Simulation summary

With HSEsol, we obtain for rhombohedral Bi<sub>3</sub>SbS<sub>6</sub> (R3m, #160) a theoretical energy gap of 0.8 eV.
Calculations on CsCl-type KCl with HSE06@PBE yield a theoretical energy gap of 6.1 eV. In the lab, KCl (NaCl type, Fm-3m) shows a band gap of 8.5 eV.
With GGA-PBEsol, we obtain for Mn4InAlC2 (P-6m2) a theoretical energy gap of 0.0 eV.
Calculations on Hf4Sn2SiGeO16 (P-4m2) with HSE06@PBE yield a theoretical energy gap of 5.0 eV.